First-principles data

Formula  System  Method  Remark  Hill bulk modulus [GPa]  Hill shear modulus [GPa]
ferroelectric ZrO2 (space group Pca2_1) doped with aluminum at 12.5% of the cation sites in clusters of neighboring atoms and compensated by vacancies at 3.12% of the oxygen sites  variable-cell relaxation to zero stress, Zr28Al4O62 supercell  r2SCAN+rVV10  not checked against measurements; uncertain, as one strain is very soft  155  79